Simulation summary

[r2SCAN meta-GGA] CoScCsF₆ [Imma, #74]: net magnetic moment μ = 0.0 μB/atom
[DFT (PBE)] Pd₅PtFe₆ [P4/mmm, #123], uniaxially strained by -2.4% along [100], zero transverse strain: net magnetic moment μ = 1.6 μB/atom